DFT results

Task: estimate the HISS result for the (010) face of V2CuGa (P21/m) (9.4 Å thick layer) (remark: doubtful: it includes the strain energy of another functional's geometry).
Answer: surface energy 2.10 J/m²

Task: estimate the vdW-DF3-opt1 result for the (001) face of TaNb5Mo6 (Immm) (6.8 Å thick layer) (remark: doubtful: it includes the strain energy of another functional's geometry).
Answer: surface energy 3.00 J/m²